Computed values

| formula | system | functional | remark | result |
|---|---|---|---|---|
| GaAlAs2 (P-4m2) with C on 1.56% of the As sites (3.4×10²⁰ cm⁻³) | ordered alloy, periodic array of neutral dopants, at the undoped r2SCAN lattice, no spin-orbit coupling | TASK on r2SCAN geometries | the same calculation in HSE06 missed its lab check | optical effective mass of the undoped host at the same hole concentration in the rigid-band approximation 0.464 m₀; bare plasma energy for the same number of holes in the rigid bands of the undoped host 1.01 eV |
| InAlP2 (P-4m2) with S on 6.25% of the P sites (1.4×10²¹ cm⁻³) | ordered alloy, periodic array of neutral dopants, at the undoped r2SCAN lattice, no spin-orbit coupling | HSE06 on r2SCAN geometries | this method missed its lab check | optical mass for the same number of electrons added to the frozen bands of the undoped host 0.438 m₀; unscreened plasma energy E_p for an equal density of conduction electrons in the frozen band structure of the undoped crystal 2.07 eV |
| Be-substituted SiGe (F-43m, 3.12% Be occupancy on the Ge site, 7.3×10²⁰ cm⁻³) | chemically ordered alloy, periodic neutral impurities, r2SCAN lattice of the undoped host, spin-orbit coupling neglected | LAK on r2SCAN geometries | the same calculation in HSE06 missed its lab check | optical effective mass of the undoped host at the same hole concentration in the rigid-band approximation 0.363 m₀; bare plasma energy for the same number of holes in the rigid bands of the undoped host 2.36 eV |
| Ge-substituted AlSb (F-43m, 1.56% Ge occupancy on the Sb site, 2.7×10²⁰ cm⁻³) | periodic dopant array, charge state q = 0, cell fixed to the undoped r2SCAN+rVV10 lattice, no SOC | LAK on r2SCAN geometries | the same calculation in HSE06 missed its lab check | optical effective mass of the undoped host at the same hole concentration in the rigid-band approximation 0.405 m₀; bare plasma energy for the same number of holes in the rigid bands of the undoped host 0.954 eV |
| Mo-site-doped 2H-MoS₂ (P63/mmc) with an atomic ratio Re/(Mo + Re) of 4.17% (7.7×10²⁰ cm⁻³) | bulk layered structure, periodically repeated neutral impurities, r2SCAN+rVV10 lattice of the pure host, spin-orbit coupling not included | r2SCAN on r2SCAN+rVV10 geometries | the same calculation in HSE06 missed its lab check; the sampled k-points may miss some valleys | electron optical mass in the jellium-doped pure host at equal carrier density 0.708 m₀; bare free-carrier plasmon energy of the impurity-free host with the same number of added electrons in jellium 1.22 eV |
| Zn-substituted AlAs (F-43m, 1.56% Zn occupancy on the Al site, 3.4×10²⁰ cm⁻³) | periodically repeated neutral dopants, lattice constants fixed at the undoped r2SCAN values, no SOC | LAK on r2SCAN geometries | the same calculation in HSE06 missed its lab check | optical effective mass of the undoped host at the same hole concentration in the rigid-band approximation 0.553 m₀; bare plasma energy for the same number of holes in the rigid bands of the undoped host 0.923 eV |
| Se-site-doped 2H-WSe₂ (P63/mmc) with an atomic ratio P/(Se + P) of 1% (3.2×10²⁰ cm⁻³) | bulk layered structure, periodically repeated neutral impurities, r2SCAN+rVV10 lattice of the pure host, spin-orbit coupling not included | LAK on r2SCAN+rVV10 geometries | the same calculation in HSE06 missed its lab check | optical effective mass of the undoped host at the same hole concentration in the rigid-band approximation 0.827 m₀; bare plasma energy for the same number of holes in the rigid bands of the undoped host 0.733 eV |
| InAlP₂ (space group P-4m2) in which Si replaces 6.25% of the In atoms (6.8×10²⁰ cm⁻³) | chemically ordered alloy, periodic neutral impurities, r2SCAN lattice of the undoped host, spin-orbit coupling neglected | TASK on r2SCAN geometries | the same calculation in HSE06 missed its lab check; the sampled k-points may miss some valleys | electron optical mass in the jellium-doped pure host at equal carrier density 0.472 m₀; bare free-carrier plasmon energy of the impurity-free host with the same number of added electrons in jellium 1.41 eV |